r²SCAN run on GaN (space group P6₃mc), (101̄0) cleavage with H occupying interstitial sites on the fracture plane, wurtzite structure, 6.04 H per nm² or 1 per primitive cell of the plane, neutral cell, cut between atomic planes 1.84 Å apart, with Ga and N outermost on both sides, with H in the crystal before cleaving finished: Bader charge of H = 0.26 e, shortest H-N distance = 1.059 Å, magnetic moment of H = 0.02 μB, expansion normal to the sheet = 0.51 Å
r²SCAN run on an O vacancy holding one H in amorphous In-Ga-Mg oxide (In:Ga:Mg = 1:1:1), charge 0, with H bonded to In at 1.86 Å, In at 2.04 Å, and 2.57 Å from the nearest O (remark: a learned potential made the glass) finished: Bader charge of H = -0.44 e
r²SCAN run on H at an O vacancy site in amorphous In W oxide with In and W in the atomic ratio 5:1, charge 0, with H bonded to W at 1.72 Å, and 2.34 Å from the nearest O (remark: a learned potential made the glass) finished: Bader charge of H = -0.35 e